DFT results

r2SCAN meta-GGA run on (0001)-oriented Co3GaGe2 surface (space group P6/mmm, hexagonal), outermost layer half a plane of Ge, subsurface Co3Ga finished: surface energy = 1.64 J/m²
r2SCAN meta-GGA run on (100)-oriented CuAgGa4 surface (space group P4/mmm, tetragonal), outermost layer half a plane of AgGa2, subsurface CuGa2 finished: work function = 4.23 eV
r2SCAN meta-GGA run on YPdGa (space group Pnma, orthorhombic), neutral Y monovacancy (V(Y)), Y-rich growth conditions finished: unrelaxed formation energy = 3.54 eV, change of net moment = 0.0 μB
r2SCAN with HSE06 band edges run on CaAlO(BO3) (space group Ccc2, orthorhombic), Li substitutional on Ca (Li(Ca)), optimal growth conditions for forming the defect (remark: further charges may be stable) finished: formation energy with Fermi level in mid gap = 1.17 eV
DD-RSH-CAM run on monoclinic Cu2SiS3 (space group Cc), Cu on Si's site (remark: further charges may be stable) finished: transition level above valence band (-1/-2) = 1.34 eV, transition level below conduction band (-1/-2) = 1.61 eV, transition level above valence band (-2/-3) = 2.75 eV, transition level below conduction band (-2/-3) = 0.20 eV
HSE06 on a learned potential's paths run on Pr(HF)(BF4)2F (space group P21/m), H migration by the interstitial mechanism, charge: 1, path: the easiest finished: migration barrier = 0.19 eV
DD-RSH-CAM run on KNa2O(OH) (space group I4mm, tetragonal), Mg substitutional on Na (Mg(Na)) finished: transition level above valence band (+1/0) = 6.09 eV, transition level below conduction band (+1/0) = 0.04 eV, transition level above valence band (0/-1) = 6.13 eV, transition level below conduction band (0/-1) = 0.00 eV
PBE0 run on monoclinic ZrO2, Y-La pair (Y(Zr)–La(Zr)) finished: transition level above valence band (0/-2) = 1.47 eV
r2SCAN meta-GGA run on L10 CoPt (space group P4/mmm, tetragonal), isolated Mg solute atom (remark: it replaces Co; with a chemical potential of -0.1 eV for the replaced atom) finished: heat of solution from its element = -1.36 eV
r2SCAN meta-GGA run on Cu3PSe4 (space group Pmn2_1, orthorhombic), neutral P monovacancy (V(P)), P-rich growth conditions finished: unrelaxed formation energy = 2.41 eV
r2SCAN+rVV10 run on (101)-oriented alpha-SnS surface (space group Pnma, orthorhombic), outermost layer Sn, subsurface Sn and S finished: tensile surface stress averaged over directions = 0.8 N/m
r2SCAN+rVV10 run on Ge2Te3 (space group R-3m, rhombohedral) finished: nearest neighbours (Ge–Te) = 2.78 Å